According to r2SCAN+rVV10, a Ta2N(10-10)/HfN(100) junction has a work of separation per unit area of 3.09 J/m2, a shortest nearest-neighbor distance across the interface of 2.20 Å and a ΔΦ (Ta2N relative to HfN) of 2.06 eV.

At the r2SCAN with hybrid band edges level, amorphous Ba0.5Zn0.5O0.73N0.18 on GaN (remark: a learned potential made the glass) shows a band offset VBM(GaN) − VBM(Ba0.5Zn0.5O0.73N0.18) of -0.307 eV.

According to a dielectric-dependent hybrid + SOC, KNbO3/K0.5Na0.5TaO3 on BaHf0.25Ti0.75O3(001) has a band offset VBM(KNbO3) − VBM(K0.5Na0.5TaO3) of 0.182 eV, a theoretical E_g(KNbO3) of 2.815 eV and a theoretical E_g(K0.5Na0.5TaO3) of 3.750 eV.

According to HSE06 with r2SCAN's spin-orbit shift, a MoSTe/GaS van der Waals heterostructure has a theoretical E_g(GaS) of 3.297 eV and a theoretical E_g(MoSTe) of 1.490 eV.

At the r2SCAN+rVV10 level, a Ti(0001) coating on BaO-ended cubic perovskite-type BaZrO3(001) (remark: this method failed a lab check: a work of adhesion's change between two substrates) shows an interface separation energy of 1.44 J/m2, an adhesion energy W_ad (capped at twice the metal's surface energy) of 1.44 J/m2 and a Young's contact angle of 114 °.

At the r2SCAN+rVV10 level, 1L-MoSi2N4 contacted by Pb(111) shows a work of separation without relaxation of 0.318 J/m2, a vertical distance between the monolayer and the surface of 3.56 Å, a work function Φ of the contact of 3.791 eV and a vacuum level change (sheet-covered minus bare surface) of -0.171 eV.

At the r2SCAN+rVV10 with HSE06 band edges level, a Cu3NbS4(110)/MgF2(100) stack shows a band offset VBM(Cu3NbS4) − VBM(MgF2) of 5.66 eV and a band offset CBM(Cu3NbS4) − CBM(MgF2) of -1.39 eV.

At the r2SCAN+rVV10 level, Cmcm Pd3S(001) on Fdd2 Au2O3(110) (remark: this method failed a lab check: work of separation) shows a work of separation per unit area of 2.26 J/m2.

According to r2SCAN+rVV10 with HSE06 band edges, P6/mmm TaB2(0001) on P-43m Cu3VSe4(110) (remark: this method failed a lab check: a barrier's change between two metals on one substrate) has a barrier height Φ_Bn of 0.66 eV and a barrier height Φ_Bp of 1.04 eV.

At the r2SCAN+rVV10 level, a Ni(110)/rhombohedral GeTe(11-20) junction (remark: this method failed a lab check: work of separation) shows a work of separation per unit area of 2.86 J/m2.

According to r2SCAN+rVV10, a NbRh3(110)/monoclinic Al2O3(100) junction has a shortest nearest-neighbor distance across the interface of 2.21 Å and an interface dipole potential step ΔV of 0.51 eV.

According to r2SCAN+rVV10 with HSE06 band edges, a ZnSnSb2(110)/CdZnTe2(100) [zincblende (110)] stack (remark: not checked against measurements) has a band offset VBM(ZnSnSb2) − VBM(CdZnTe2) of 0.75 eV and a band offset CBM(ZnSnSb2) − CBM(CdZnTe2) of -0.42 eV.

At the r2SCAN with hybrid band edges level, an a-Mg0.6Y0.4O1.2 gate dielectric on GaN (remark: a learned potential made the glass) shows a band offset VBM(GaN) − VBM(Mg0.6Y0.4O1.2) of 1.618 eV.

According to HSE06 + SOC, the Al0.375Ga0.625As/GaAs heterojunction grown on GaAs(001) has a band offset CBM(GaAs) − CBM(Al0.375Ga0.625As) of -0.292 eV, a band offset VBM(Al0.375Ga0.625As) − VBM(GaAs) of -0.216 eV, a theoretical E_g(Al0.375Ga0.625As) of 1.812 eV and a theoretical E_g(GaAs) of 1.304 eV.

At the a dielectric-dependent hybrid + SOC level, the YAlO3/LaAlO3 heterojunction grown on LaAlO3(001) (remark: this method failed a lab check: barrier for electrons) shows a band offset CBM(LaAlO3) − CBM(YAlO3) of -1.946 eV.

According to r2SCAN, NiGa on a 6H-SiC(0001) substrate has an energy per unit interface area of 1.76 J/m2.

At the r2SCAN+rVV10 level, a Ta(110)/Ni2Si(101) junction shows a work of separation per unit area of 4.94 J/m2, a shortest nearest-neighbor distance across the interface of 2.38 Å and a ΔΦ (Ta relative to Ni2Si) of -0.06 eV.

At the r2SCAN level, Tl on a GaAs(001) substrate shows an energy per unit interface area of 0.71 J/m2.

At the a dielectric-dependent hybrid + SOC level, β-Al1.25Ga0.75O3/β-Al0.5Ga1.5O3 on β-Al1.25Ga0.75O3(010) (remark: this method failed a lab check: barrier for holes) shows a band offset VBM(β-Al1.25Ga0.75O3) − VBM(β-Al0.5Ga1.5O3) of -0.153 eV.

At the r2SCAN+rVV10 level, an AgInO2(01-12)/tetragonal GeO2(100) junction shows a work of separation per unit area of 0.81 J/m2, a shortest nearest-neighbor distance across the interface of 1.84 Å and an interface dipole potential step ΔV of -1.56 eV.

According to r2SCAN with HSE06 band edges, CoSn2 on a ZnO(10-10) substrate (remark: this method failed its lab check) has a barrier height Φ_Bn of -0.01 eV and a barrier height Φ_Bp of 2.51 eV.

At the r2SCAN+rVV10 level, bilayer ZrSe2 (remark: this method failed a lab check: work of separation) shows a separation energy per unit area of 0.289 J/m2.

According to r2SCAN+rVV10, Pmn21 Cu2HgSiSe4(110) on Pmc21 InGaN2(110) [wurtzite (10-10)] has a work of separation per unit area of 0.74 J/m2, a shortest nearest-neighbor distance across the interface of 1.97 Å and an interface dipole potential step ΔV of 0.45 eV.

At the r2SCAN with HSE06 band edges level, NbIr3 on a BAs(110) substrate (remark: this method failed its lab check) shows a barrier height Φ_Bn of 1.53 eV and a barrier height Φ_Bp of 0.24 eV.

At the r2SCAN+rVV10 level, an Ag(111) coating on SiC(110) (zinc blende type) shows an interface distance d_int of 2.14 Å.

According to r2SCAN+rVV10 with HSE06 band edges, a CaF2(110)/SrSb2O6(11-20) stack has a band offset VBM(CaF2) − VBM(SrSb2O6) of -1.89 eV and a band offset CBM(CaF2) − CBM(SrSb2O6) of 2.74 eV.

According to r2SCAN with hybrid band edges, an a-Nb0.6Ga0.4O2.1 gate dielectric on 4H-SiC (remark: a learned potential made the glass; this method failed a lab check: barrier for electrons) has a band offset CBM(Nb0.6Ga0.4O2.1) − CBM(4H-SiC) of -0.215 eV.

According to r2SCAN+rVV10, a MgAl2O4(100)/Pd(100) junction (remark: this method missed its lab check) has a film ε_∞,zz (z along the surface normal) of 2.94.

According to r2SCAN+rVV10 with HSE06 band edges, Y2SiO5(20-1) covered by PrHg(110) (remark: this method failed a lab check: a barrier's change between two metals on one substrate; 4f levels left out) has a barrier height Φ_Bn of 1.62 eV and a barrier height Φ_Bp of 4.94 eV.

At the r2SCAN+rVV10 with HSE06 band edges level, a CuAu(101) coating on SiO2(001) (α-cristobalite type) shows a barrier height Φ_Bn of 3.76 eV.

According to a dielectric-dependent hybrid + SOC, KTa0.5Sb0.5O3/KNbO3 on SrTiO3(001) has a band offset VBM(KTa0.5Sb0.5O3) − VBM(KNbO3) of -0.560 eV, a theoretical E_g(KTa0.5Sb0.5O3) of 5.484 eV and a theoretical E_g(KNbO3) of 2.983 eV.

According to r2SCAN+rVV10, a Cu6Sn5(001)/HoTl(110) junction has a work of separation per unit area of 2.14 J/m2, a shortest nearest-neighbor distance across the interface of 2.61 Å and a ΔΦ (Cu6Sn5 relative to HoTl) of 0.64 eV.